Calculated properties

[ωB97X-D3(BJ)] the reactant complex of the gas-phase protolysis TiI4 + PH3 → Ti(PH2)I3 + HI, singlet: r(Ti–I) of the scissile bond = 2.55 Å, Mayer bond order (MBO) of the Ti–I bond cleaved during the reaction = 1.19, r(H–P) of the scissile bond = 1.41 Å, Mayer bond order (MBO) of the H–P bond cleaved during the reaction = 0.94, distance between the Ti and P atoms that become bonded in the reaction = 2.55 Å, Mayer bond order (MBO) of the Ti–P bond created during the reaction = 0.61